Simulation summary

Q: What does HSE give for tetragonal TiSiO$_4$ (space group I$\bar{4}$)?
A: The calculated energy band gap is 5.93 eV.

Q: What does r²SCAN0 give for trigonal strontium magnesium phosphide SrMg$_5$P$_4$ (space group P$\bar{3}$m1)?
A: The calculated energy band gap is 2.78 eV.

Q: What does r²SCAN0 give for cubic scandium nickel arsenide ScNiAs (space group F$\bar{4}$3m) ((001) plane strained biaxially by -0.5%)?
A: The calculated energy band gap is 1.40 eV.

Task: estimate the HSE result for PbSi4O9 (space group C2).
Answer: calculated energy band gap 4.89 eV

Q: What does vdW-DF3-opt2 give for orthorhombic zirconium molybdenum silicide Zr$_3$MoSi$_2$ (space group Fmm2)?
A: The calculated energy band gap is 0.00 eV.

Q: What does HSE give for rhombohedral ordered Ge$_{0.5}$Si$_{5.5}$C (space group R3m) (uniaxial [0001] strain of -0.8%)?
A: The calculated energy band gap is 0.00 eV.

Task: estimate the HSEsol result for NiBi2 (space group C2/m) (at 1 GPa).
Answer: calculated energy band gap 0.00 eV

Task: estimate the PBEsol+DMFT result for tetragonal barium iridium cobalt boride BaIrCoB$_2$ (space group I$\bar{4}$m2).
Answer: calculated energy band gap 0.00 eV

Q: What does HSE give for Cd6Te5Se (space group Cm)?
A: The calculated energy band gap is 1.34 eV.

Q: What does DFT-LDA give for Li2PbS3 (space group Imm2)?
A: The calculated energy band gap is 0.71 eV.

Task: estimate the rSCAN result for monoclinic MgZnHfTiN$_4$ (space group P2/m).
Answer: calculated energy band gap 1.14 eV

Task: estimate the WC result for tetragonal intermetallic CaGa$_3$Al (space group I4mm).
Answer: calculated energy band gap 0.00 eV

Task: estimate the SOGGA11 result for cubic intermetallic WMoNiAl (space group F$\bar{4}$3m).
Answer: calculated energy band gap 0.00 eV

Q: What does HISS give for InGa6P7 (space group I-4m2) (on the lattice of InGa6As7)?
A: The calculated energy band gap is 1.93 eV.

Task: estimate the GGA-PBEsol result for rhombohedral ordered Ca$_{0.5}$Ba$_{0.5}$Se (space group R$\bar{3}$m).
Answer: calculated energy band gap 1.70 eV

Q: What does HSE give for Pb5C4Ge (space group Cm)?
A: The calculated energy band gap is 0.00 eV.